Formula & Symmetry & Theory & Remark & Heat of formation [eV per atom] \\
\hline
cubic CsNa2Bi & Fm-3m & HSE06 & doubtful: it includes the strain energy of another functional's geometry & -0.4 \\
Sr2Cu & C2/m & HSE06 & doubtful: it includes the strain energy of another functional's geometry & -0.1 \\
Ru2P3N & Pm & OFR2 & - & -0.3 \\
rhombohedral AgCu8 & R-3 & PET-MAD-S 1.6 (machine-learned potential) & - & 0.1 \\
orthorhombic Ag2Ga2TeSe3 & Fmm2 & HSE06 & doubtful: it includes the strain energy of another functional's geometry & -0.5 \\
NiPtAl & Pnma & PBEsol & - & -0.7 \\
monoclinic Sc4N2O3 & C2/m & MACE-MPA-0+D3(BJ) (machine-learned potential) & - & -2.8 \\
BaPtAl2 & Cmcm & r2SCAN+SOC & - & -0.9 \\
Ca2BiAs & P4/mmm & WC & doubtful: it includes the strain energy of another functional's geometry & -0.9 \\
rhombohedral Sc2BiS & R-3m & r2SCAN & - & -1.4 \\
monoclinic HfTiN2Se & C2/m & r2SCAN-L & doubtful: it includes the strain energy of another functional's geometry & -1.6 \\
orthorhombic Ca2MgPd2 & Immm & SCAN+rVV10 & doubtful: it includes the strain energy of another functional's geometry & -0.7 \\